DFT results

compound, symmetry, case, theory, result
tetragonal ordered Hg0.4Cd0.6Se0.2S0.8, #119, P atom occupying a S lattice site (P_S), "the study of a defect (r²SCAN+rVV10, against HSE06's band edges, with one trapped carrier's self-interaction removed)", "E_form (mid-gap Fermi level, growth conditions favoring the defect) 1.50 eV"
tetragonal ordered CdTe0.5Se0.25S0.25, #121, Mg in an interstitial position (Mg_i), "the study of a defect (r²SCAN+rVV10, against HSE06's band edges)", "E_form (mid-gap Fermi level, growth conditions favoring the defect) 1.02 eV; energy to form the interstitial from its elemental reservoir at a mid-gap Fermi level -0.80 eV"
orthorhombic BiNbO4, #52, Pd atom occupying a Bi lattice site (Pd_Bi), "the study of a defect (r²SCAN, against HSE06's band edges)", "E_form (mid-gap Fermi level, growth conditions favoring the defect) 1.58 eV"
monoclinic As2Se3, P21/c, Zn on As's site, "the study of a defect (r²SCAN+rVV10, against HSE06's band edges, with one trapped carrier's self-interaction removed)", "E_form (mid-gap Fermi level, growth conditions favoring the defect) 0.97 eV"
cubic CoSbS, #198, Ag in an interstitial position (Ag_i), "the study of a defect (r²SCAN, against HSE06's band edges)", "E_form (mid-gap Fermi level, growth conditions favoring the defect) 4.72 eV; energy to form the interstitial from its elemental reservoir at a mid-gap Fermi level 4.72 eV"
monoclinic Cu2GeS3, -, Al in an interstitial position (Al_i), "the study of a defect (r²SCAN, against HSE06's band edges)", "E_form (mid-gap Fermi level, growth conditions favoring the defect) 3.60 eV; energy to form the interstitial from its elemental reservoir at a mid-gap Fermi level 1.28 eV"
tetragonal Ta9VO25, #82, Ru atom occupying a vanadium lattice site (Ru_V), "the study of a defect (r²SCAN, against HSE06's band edges)", "E_form (mid-gap Fermi level, growth conditions favoring the defect) 1.13 eV"
L-LiTa3O8, -, Mo atom occupying a Ta lattice site (Mo_Ta), "the study of a defect (r²SCAN, against HSE06's band edges)", "E_form (mid-gap Fermi level, growth conditions favoring the defect) -0.43 eV"